Calculated properties

With r2SCAN, we obtain for Zr2CuAu [P4mm] an average Bader charge of Cu of -0.55 e and an average Bader charge of Au of -1.22 e.
Calculations on KBe3VF9 [P-6c2] with r2SCAN+U yield an average Bader charge of K of 0.93 e, an average Bader charge of Be of 1.79 e, an average Bader charge of V of 1.65 e and an average Bader charge of F of -0.88 e.
With r2SCAN, we obtain for Na2Al2Se3 [C2/m] an average Bader charge of Na of 0.86 e and an average Bader charge of Se of -1.58 e.
With r2SCAN+rVV10, we obtain for Cs5BrF4 [C2/m] an average Bader charge of Cs of 0.87 e, an average Bader charge of Br of -0.81 e and an average Bader charge of F of -0.89 e.
With r2SCAN+rVV10, we obtain for ordered ZnI1.5Br0.5 [Pmm2] an average Bader charge of Zn of 0.87 e, an average Bader charge of I of -0.40 e and an average Bader charge of Br of -0.53 e.
With r2SCAN+U, we obtain for Dy2NiMnO6 [P21/c] an average Bader charge of Dy of 2.21 e, an average Bader charge of Ni of 1.33 e, an average Bader charge of Mn of 1.98 e and an average Bader charge of O of -1.29 e.
With r2SCAN, we obtain for Ni7Pt [Fm-3m] an average Bader charge of Ni of 0.10 e and an average Bader charge of Pt of -0.71 e.
Calculations on Mg4Ag5Au [C2/m] with r2SCAN yield an average Bader charge of Mg of 1.57 e, an average Bader charge of Ag of -0.92 e and an average Bader charge of Au of -1.68 e.